First-principles data

Calculations on PbMgSSe (space group #6) (at 1 GPa) with LDA yield a theoretical band gap of 0.0 eV. Calculations on SnSiO4 (space group #20) with LAK yield a theoretical smallest direct gap of 3.525 eV.